Calculated properties

compound, symmetry, case, method, remark, result
diffusion of the O vacancy along the (100) twin boundary in monoclinic HfO₂, -, defect charge 0, DFT-HSE06, the same calculation in r2SCAN missed its lab check, migration barrier (along [010]) 2.78 eV
MoC, "P6̄m2, No. 187", "Pt diffusion via vacancies, occupying the C lattice site, associated with a missing C atom", optB86b-vdW on r2SCAN geometries, not checked against measurements; an upper bound; activation energies built on it missed their lab check, migration barrier (within the (001) plane) 3.18 eV; upper bound on the migration barrier (in all three dimensions) 4.35 eV; top of the highest hop in which the guest moves (above the lowest guest-vacancy pair) 1.72 eV
zinc-blende ZnS, -, "migration of the Ti_Zn–Va_Zn pair, path: the lowest for long-range travel, charge 0", DFT-HSE06, not checked against measurements, migration barrier 1.20 eV
diffusion of the pair of substitutional S and a vacancy on Al sites along the Σ3 (111)[1-10] symmetric tilt grain boundary in CsCl-type NiAl, -, -, RPBE, "not checked against measurements; the defect's lowest form includes an antisite, and might come apart; a path might leave an antisite behind; may depend on the cell's width; a lower path may exist", "migration barrier (along [1-10]) 1.42 eV; migration barrier (along [11-2]) 1.42 eV; migration barrier in the easiest direction minus the bulk's -0.51 eV; migration barrier in the easiest direction minus the bulk's, plus the segregation energy -1.00 eV"
MoP, "P6̄m2, No. 187", migration of the Fe interstitial, optB86b-vdW on r2SCAN geometries, not checked against measurements, migration barrier (along [001]) 1.59 eV; migration barrier (in all three dimensions) 3.08 eV; solution energy at the highest saddle (against bulk Fe) 4.60 eV
Ti₃SiC₂, "P6₃/mmc, No. 194", "Li diffusion via vacancies, occupying the Si lattice site, associated with a missing Si atom", PBEsol on r2SCAN geometries, not checked against measurements; activation energies built on it missed their lab check, migration barrier (within the (001) plane) 0.89 eV; top of the highest hop in which the guest moves (above the lowest guest-vacancy pair) 0.82 eV
diffusion of the pair of substitutional C and a vacancy on Si sites in bulk MnP-type NiSi, -, -, DFT-PBEsol, not checked against measurements, migration barrier 0.91 eV
RhSi, Pnma, "Li migration by the interstitial mechanism, axes b < a < c", PBEsol on r2SCAN geometries, not checked against measurements, migration barrier (along [010]) 1.32 eV; migration barrier (within the (100) plane) 1.48 eV; migration barrier (in all three dimensions) 2.21 eV; solution energy at the highest saddle (against bulk Li) 2.34 eV
diffusion of the Ti self-interstitial along the Σ5 (310)[001] symmetric tilt grain boundary in rock-salt TiN, -, -, DFT-r2SCAN, not checked against measurements, "migration barrier (along [001]) 2.72 eV; migration barrier (along [1-30]) 2.28 eV; migration barrier in the easiest direction minus the bulk's 2.12 eV; migration barrier in the easiest direction minus the bulk's, plus the segregation energy -5.61 eV"
IrSi, "Pnma, No. 62", "Na diffusion via vacancies, Si-substitutional, in a pair with V_Si, axes chosen so that c > a > b", PBEsol on r2SCAN geometries, not checked against measurements; an upper bound; activation energies built on it missed their lab check, migration barrier (along [010]) 1.85 eV; upper bound on the migration barrier (within the (001) plane) 2.35 eV; upper bound on the migration barrier (in all three dimensions) 2.66 eV; top of the highest hop in which the guest moves (above the lowest guest-vacancy pair) 0.62 eV
ZrSi₂, "Cmcm, No. 63", "W diffusion via vacancies, replacing Zr, paired with a vacancy on the Zr sublattice, axis lengths c < a < b", DFT-r2SCAN, not checked against measurements; an upper bound; activation energies built on it missed their lab check, migration barrier (along [100]) 4.72 eV; upper bound on the migration barrier (within the (010) plane) 4.94 eV; top of the highest hop in which the guest moves (above the lowest guest-vacancy pair) 4.35 eV
TaB₂, "P6/mmm, No. 191", migration of the Li interstitial, PBEsol on r2SCAN geometries, not checked against measurements, "migration barrier (within the (001) plane) 1.03 eV; migration barrier (in all three dimensions) 1.83 eV; solution energy at the highest saddle (against bulk Li) 7.12 eV; energy of the true interstitial above the lowest form, where it takes a host atom's site 0.70 eV; migration barrier as a true interstitial, never resting on a host atom's site 0.39 eV"
diffusion of the pair of substitutional As and a vacancy on Si sites along the (211) twin boundary in C11b WSi2, -, -, DFT-r2SCAN, not checked against measurements, migration barrier (along [1-20]) 1.61 eV; migration barrier (along [21-5]) 1.61 eV; migration barrier in the easiest direction minus the bulk's 0.61 eV
NiSi₂, "Fm3̄m, No. 225", migration of the Sb interstitial, PBEsol on r2SCAN geometries, not checked against measurements, migration barrier (in all three dimensions) 1.65 eV; solution energy at the highest saddle (against bulk Sb) 7.19 eV
Ta₂AlC, "P6₃/mmc, No. 194", migration of the Re interstitial, optB86b-vdW on r2SCAN geometries, not checked against measurements, migration barrier (within the (001) plane) 1.13 eV; upper bound on the migration barrier (in all three dimensions) 8.53 eV; solution energy at the highest saddle (against bulk Re) 3.36 eV
Nb₄N₃, "I4/mmm, No. 139", "Zn diffusion via vacancies, occupying the Nb lattice site, associated with a missing Nb atom", RPBE on r2SCAN geometries, not checked against measurements; activation energies built on it missed their lab check, migration barrier (within the (001) plane) 3.36 eV; upper bound on the migration barrier (in all three dimensions) 3.98 eV; top of the highest hop in which the guest moves (above the lowest guest-vacancy pair) 1.20 eV